{"compound": "YNi4ZnSn2", "space_group": "R-3m", "system": "(11-20) surface, 4.2 Å film", "method": "GAM", "density of states within about 0.2 eV of the Fermi level [states/eV per atom]": 0.904}